First-principles data

With r2SCAN meta-GGA, we obtain for an N vacancy near the interface of SiO2 on Si3N4 (model 2) (d = 6.3 Å from interface 2 into a-Si3N4, local coordination 3 × Si) (remark: one site in one model; the same calculation in HSE06 missed its lab check) an effective correlation energy U_eff at charge state +1 of -0.09 eV and an effective correlation energy U_eff at charge state 0 of 1.29 eV.
Calculations on substitutional nitrogen (N_O) near the interface in an amorphous HfO2-on-InGa3Zn2O8 stack, both layers amorphous (site in the amorphous InGa3Zn2O8 film, 2.3 Å off interface 1, bonds to 2 gallium and 1 indium) with r2SCAN meta-GGA (remark: one site in one model; includes a wider rearrangement of the stack; not converged with the cell's size; its depth differs with its charge; the same calculation in HSE06 missed its lab check) yield an effective correlation energy U_eff at charge state +4 of 1.31 eV and an effective correlation energy U_eff at charge state +3 of -0.08 eV.
Calculations on Si-on-C substitution near the SiO2/4H-SiC interface in polar-face model 3 (depth 5.8 Å in 4H-SiC from interface 2, C-face (000-1) 4H-SiC/SiO2, 4-fold Si-coordinated site) with TASK (remark: one site in one model; the same calculation in HSE06 missed its lab check) yield an effective correlation energy U_eff at charge state +1 of 0.52 eV.
Calculations on interstitial O near the a-HfO2/a-InGaZn4O7 interface (d = 0.3 Å from interface 2 into the a-HfO2, bonded to 1 O (charge +2), bonded to 1 Hf, 1 In and 1 Zn (charge -2)) with HSE06 hybrid DFT (remark: one site in one model; includes a wider rearrangement of the stack; the defect moves or rebonds away from this site; not converged with the cell's size; this method missed its lab check) yield an effective correlation energy U_eff at charge state -1 of -0.56 eV.
Calculations on a Ge monovacancy near the interface between HfO2 and Ge(001) (on the Ge side, 7.5 Å from interface 1 (HfO2 on the top (001) face of Ge), site with 4 Ge nearest neighbors) with HISS (remark: one site in one model; a nearby site is lower; a lower state of another sort isn't counted; not converged with the cell's size; the same calculation in HSE06 missed its lab check) yield an effective correlation energy U_eff at charge state -1 of 0.15 eV.
With HSE06 hybrid DFT, we obtain for an As vacancy near the heterointerface of In0.5Ga0.5As grown pseudomorphically on InP(001) (3.7 Å from interface 1 on the In0.5Ga0.5As side, at a site with 2 Ga and 2 In nearest neighbours) (remark: one site in one model; not converged with the cell's size; this method missed its lab check) an effective correlation energy U_eff at charge state 0 of -0.11 eV and an effective correlation energy U_eff at charge state -1 of 0.50 eV.
With HSE06 (relaxed in HSE06), we obtain for O interstitial in amorphous In-Ga-Zn-O (In:Ga:Zn = 1:4:1) (site hosting a peroxo group at defect charge 0, one O having Ga neighbors at 1.92 and 1.95 Å, its partner Ga at 2.03 Å and Zn at 2.06 Å) (remark: a learned potential made the glass; not checked against measurements, and a related check on crystals missed; one site in one model; includes a lasting rearrangement of the glass) an effective U of the defect of -0.82 eV.
With HISS, we obtain for a Ga vacancy near the interface between HfO2 and GaN(0001) (4.2 Å into the GaN from interface 2 (N-face (000-1) GaN against HfO2), site bonded to 4 N) (remark: one site in one model; the same calculation in HSE06 missed its lab check) an effective correlation energy U_eff at charge state -1 of 0.47 eV and an effective correlation energy U_eff at charge state -2 of 0.44 eV.